DFT results

AgTe2Se in I4/mmm, tetragonal
functional: r²SCAN
remark: doubtful: it includes the strain energy of another functional's geometry
formation energy per atom: -0.04 eV per atom

In5PAs4 in I-4m2, (100) surface, 4.3 Å film
functional: DFT-LDA
remark: doubtful: it includes the strain energy of another functional's geometry
surface energy per unit area: 0.56 J m⁻²

Sn4S3Se4Te in P3m1
functional: DFT-LDA
DOS near EF (about ±0.4 eV): 0.166 states/eV per atom

Sn5C4Ge in R3m, (11-20) surface, 7.5 Å film
functional: PET-MAD-S 1.6 (machine-learned potential)
surface energy per unit area: 1.19 J m⁻²

CdCl2-type NiI2 in R-3m, rhombohedral, neutral Li interstitial defect, cell size N_atoms = 24
functional: vdW-DF-cx
remark: doubtful
total spin moment per cell: 0.000 μB
maximum local spin moment: 1.170 μB

Nb3Sb in Pm-3n, cubic, Ge at the Sb position, site fraction 1/8
functional: PET-MAD-S 1.6 (machine-learned potential)
substitution energy: 0.14 eV

ZrN, (10-10)-oriented film, roughly 8 Å in thickness, outermost Zr sites occupied by W
functional: GGA-PBEsol
DOS near EF (about ±0.2 eV): 0.631 states/eV per atom

beta-GaAlO3 in C2/m, (100) surface, 11.8 Å film
functional: HSE06@PBE
ionization potential (IP): 8.18 eV